Calculated properties

PBEsol, harmonic gives RuOsSi2 (Fm-3m) (element: Ru) a one-dimensional root mean square displacement of ruthenium atoms at 298 K (PBEsol) of 0.052 angstrom.
PBEsol, harmonic gives Zr6RuBi2 (P-62m) (element: Ru) a one-dimensional root mean square displacement of ruthenium atoms at 298 K (PBEsol) of 0.105 angstrom.
PBEsol, harmonic gives RuOsB2 (P-6m2) (element: Ru) a one-dimensional root mean square displacement of ruthenium atoms at 298 K (PBEsol) of 0.043 angstrom.